DFT results

Formula; Symmetry; System; Method; Atomic volume [Å^3/atom]
orthorhombic NiMnVO4; Imma, #74; -; r2SCAN meta-GGA; 10.6
hexagonal Sc3IrAl3Si2; P-62m, #189; -; DFT (PBE); 17.2
CaSbO2Cl; Pbcm; -; r2SCAN meta-GGA; 17.3
tetragonal CaLa2Se4; I-42d, #122; non-spin-polarized; r2SCAN meta-GGA; 26.6
Li2PtPb; R3m; -; r2SCAN meta-GGA; 16.5
cubic Ti3IrH3; Pm-3n, #223; -; r2SCAN meta-GGA; 9.9
orthorhombic SrNi3O6; Cmcm, #63; -; r²SCAN+rVV10; 12.0
cubic TlTaF6; Fm-3m, #225; -; r2SCAN meta-GGA; 26.2
rhombohedral RaBa(CO3)2; R3m, #160; -; r2SCAN meta-GGA; 15.7
trigonal AgMnTiBr6; P312, #149; -; r²SCAN+U+rVV10; 26.8
K2CrCl4; P4/mmm; -; r²SCAN+rVV10; 28.8
tetragonal NiPdTe; P4/nmm, #129; -; r2SCAN meta-GGA; 16.9
tetragonal Ag5AsO4; I-4, #82; -; r2SCAN meta-GGA; 15.3
A-site-ordered BaLaMn2O6; -; -; r2SCAN meta-GGA; 11.9
Na2PdH4; I4/mmm; -; r2SCAN meta-GGA; 12.9
LaCl; R-3m; -; r²SCAN+rVV10; 33.0
RbSrTe4; P4/nbm; -; r2SCAN meta-GGA; 38.8
cubic Cs2AgFeF6; Fm-3m, #225; -; HSE06 hybrid DFT; 17.9
monoclinic SrAcInO4; P2_1/c, #14; non-spin-polarized; r2SCAN meta-GGA; 16.5
orthorhombic BaTa2O6; Amm2, #38; -; r2SCAN meta-GGA; 14.7
rhombohedral Y3Cu2Zn2P5; R3m, #160; -; r2SCAN meta-GGA; 18.6
tetragonal BaCo2P2; I4/mmm, #139; -; r2SCAN meta-GGA; 17.9
orthorhombic SbBr2F; Pnma, #62; -; r²SCAN+D4; 29.0
Os2WAl; Fm-3m; -; r2SCAN meta-GGA; 14.4